formula & system & method & remark & AIM charge q(N) of that atom [e] \\
\hline
N on O's site in amorphous In-Ga-Zn oxide (In:Ga:Zn = 3:2:1) & charge 0, with N bonded to Ga at 1.92 Å, Zn at 1.95 Å, In at 2.24 Å & r2SCAN & a learned potential made the glass & -1.13 \\
N-for-O substitution in amorphous In-Zn oxide with 1 In to every 3 Zn & charge 0, with N bonded to Zn at 1.94 Å, Zn at 2.10 Å, In at 2.28 Å, In at 2.31 Å & r2SCAN & a learned potential made the glass & -1.21 \\
N-for-O substitution in amorphous Ga-Zn oxide with 2 Ga to every 1 Zn & total charge 0, r(N–Ga) = 1.88 Å, 1.89 Å, 1.92 Å & r2SCAN & a learned potential made the glass & -1.17 \\
N-for-O substitution in amorphous In-Ga oxide with 3 In to every 1 Ga & total charge 0, r(N–In) = 2.18 Å, 2.22 Å, 2.28 Å & r2SCAN & a learned potential made the glass & -1.15 \\
N_O in amorphous In-Ga-Zn-O (In:Ga:Zn = 1:1:2) & charge state 0, bonded neighbors of N: Ga (1.86 Å), Ga (1.91 Å), Zn (1.95 Å) & r2SCAN & a learned potential made the glass & -1.15 \\
N-for-O substitution in amorphous In-Ga oxide with 1 In to every 2 Ga & total charge 0, r(N–Ga) = 1.87 Å, 1.92 Å, 2.33 Å & r2SCAN & a learned potential made the glass & -1.15 \\
amorphous InGaZnO$_4$ (quenching rate = 3 K/ps) with one O atom replaced by N & total charge 0, r(N–In) = 2.10 Å, 2.13 Å, 2.14 Å & r2SCAN & a learned potential made the glass & -1.10 \\
N on O's site in amorphous In2O3 & charge 0, with N bonded to In at 2.09 Å, In at 2.16 Å, In at 2.21 Å & r2SCAN & a learned potential made the glass & -1.10 \\
N_O in amorphous In-Ga-Zn-O (In:Ga:Zn = 2:2:1) & charge 0, with N bonded to Ga at 1.89 Å, Zn at 1.98 Å, In at 2.18 Å & r2SCAN & a learned potential made the glass & -1.15 \\
N_O in amorphous In-Ga-Zn-O (In:Ga:Zn = 2:1:3) & total charge 0, r(N–In) = 2.12 Å, 2.19 Å, 2.21 Å & r2SCAN & a learned potential made the glass & -1.12 \\
N_O in amorphous In-Ga-Zn-O (In:Ga:Zn = 3:1:2) & total charge 0, r(N–In) = 2.08 Å, 2.09 Å, 2.12 Å & r2SCAN & a learned potential made the glass & -1.08 \\
N-for-O substitution in amorphous In-Zn oxide with 1 In to every 2 Zn & total charge 0, r(N–Zn) = 1.87 Å, 1.89 Å, 1.90 Å & r2SCAN & a learned potential made the glass & -1.12 \\
N-for-O substitution in amorphous In-Ga oxide with 2 In to every 1 Ga & Q = 0, N coordination: 1 × Ga at 1.89 Å, 2 × In at 2.17, 2.29 Å & r2SCAN & a learned potential made the glass & -1.10 \\
N_O in amorphous In-Ga-Zn-O (In:Ga:Zn = 1:1:4) & charge 0, with N bonded to Ga at 1.88 Å, Zn at 1.96 Å, In at 2.09 Å & r2SCAN & a learned potential made the glass & -1.13 \\
N-for-O substitution in amorphous In-Zn oxide with 2 In to every 1 Zn & total charge 0, r(N–In) = 2.11 Å, 2.15 Å, 2.16 Å & r2SCAN & a learned potential made the glass & -1.14 \\
N_O in amorphous In-Ga-Zn-O (In:Ga:Zn = 2:1:1) & Q = 0, N coordination: 1 × Ga at 1.92 Å, 2 × In at 2.08, 2.15 Å & r2SCAN & a learned potential made the glass & -1.12 \\
N-for-O substitution in amorphous In-Ga oxide with 1 In to every 1 Ga & Q = 0, N coordination: 1 × Ga at 1.87 Å, 2 × In at 2.09, 2.23 Å & r2SCAN & a learned potential made the glass & -1.14 \\
N_O in amorphous In-Ga-Zn-O (In:Ga:Zn = 3:1:1) & charge 0, with N bonded to Zn at 1.99 Å, Zn at 2.00 Å, In at 2.14 Å, In at 2.29 Å & r2SCAN & a learned potential made the glass & -1.24 \\
N-for-O substitution in amorphous Ga-Zn oxide with 1 Ga to every 5 Zn & charge 0, with N bonded to Zn at 1.92 Å, Zn at 1.93 Å, Zn at 1.94 Å, Zn at 2.01 Å & r2SCAN & a learned potential made the glass & -1.24 \\
N-for-O substitution in amorphous In-Zn oxide with 1 In to every 5 Zn & Q = 0, N coordination: 1 × Zn at 1.94 Å, 2 × In at 2.15, 2.17 Å & r2SCAN & a learned potential made the glass & -1.11 \\
N on O's site in amorphous Ga-Zn oxide (Ga:Zn = 1:1) & charge 0, with N bonded to Ga at 1.88 Å, Ga at 1.90 Å, Zn at 1.96 Å & r2SCAN & a learned potential made the glass & -1.15 \\
N_O in amorphous In-Ga-Zn-O (In:Ga:Zn = 10:1:1) & charge 0, with N bonded to Ga at 1.87 Å, In at 2.18 Å, In at 2.23 Å, In at 2.35 Å & r2SCAN & a learned potential made the glass & -1.27 \\
N_O in amorphous In-Ga-Zn-O (In:Ga:Zn = 2:3:1) & charge 0, with N bonded to Ga at 1.88 Å, Zn at 1.98 Å, In at 2.19 Å, In at 2.21 Å & r2SCAN & a learned potential made the glass & -1.32 \\
N_O in amorphous In-Ga-Zn-O (In:Ga:Zn = 4:1:1) & charge 0, with N bonded to Ga at 1.95 Å, Zn at 1.99 Å, In at 2.18 Å & r2SCAN & a learned potential made the glass & -1.16 \\